Simulation summary

K2Ru(SO4)2·6H2O (P21/c)
functional: r2SCAN meta-GGA
electron density-of-states effective mass: 1.1 m0
N_C (300 K): 2.7e+19 cm^-3
energy separation to the next conduction band: 0.01 eV
density of states effective mass of holes: 30 m0
effective density of states in the valence band at 300 K: 4.1e+21 cm^-3
energy spacing of the two uppermost valence bands: 0.00 eV

tetragonal CsRbIn2Br8 (#82)
functional: r²SCAN+rVV10 shifted to the HSE06 gap
refractive index for 589 nm light polarised normal to the c axis: 1.80
index of refraction along c at a wavelength of 589 nm: 1.79

orthorhombic BaAg2ZnSn (#44)
functional: r2SCAN meta-GGA
formation enthalpy: -0.32 eV atom⁻¹

tetragonal Y2IrAuC (#123)
functional: r2SCAN meta-GGA
calculated bandgap energy: 0.00 eV

orthorhombic La7Co2Ag2 (#44)
functional: r2SCAN meta-GGA
resistivity × MFP, worst axis: 48.7 ×10⁻¹⁶ Ω m²

Y3RhZn (Fmmm)
functional: r2SCAN meta-GGA
Y 4d partial density of states at the Fermi level per eV per Y atom: 0.65
Rh 4d partial density of states at the Fermi level per eV per Rh atom: 0.16
Zn 3d partial density of states at the Fermi level per eV per Zn atom: 0.011

Zr6Zn23 (Fm-3m)
functional: r2SCAN meta-GGA
Zr 4d partial density of states at the Fermi level per eV per Zr atom: 1.41
Zn 3d partial density of states at the Fermi level per eV per Zn atom: 0.011

Pd12Zn3In (P4/mmm)
functional: r2SCAN meta-GGA
L* (CIELAB colour): 83
redness (a*): 0.00
CIELAB b* (+ yellow, − blue): 3
C*_ab: 3

monoclinic Pd4Pt2Bi (#12)
functional: r2SCAN meta-GGA
atomic volume: 16.2 Å³ per atom

cubic ScRh2Bi (#225)
functional: r2SCAN meta-GGA
atomic volume: 17.5 Å³ per atom

Cs3Na2CuAs2 (P63/mmc)
functional: r²SCAN+rVV10
electron density-of-states effective mass: 0.26 m0
N_C (300 K): 3.4e+18 cm^-3
energy separation to the next conduction band: 0.39 eV
effective mass of a hole (m*_h): 2.1 m0
density of states effective mass of holes: 4.8 m0
effective density of states in the valence band at 300 K: 2.7e+20 cm^-3

LiP5 (Pna21)
functional: r2SCAN meta-GGA
elastic stiffness C44: 17.0 GPa
elastic stiffness C55: 37.5 GPa
elastic stiffness C66: 14.5 GPa